- CdTa₂O₆ [#12]: DFT-PBEsol volume per atom 13.3 A^3/atom
- Cd5SSe4 [R3m]: optB88-vdW volume per atom 28.8 A^3/atom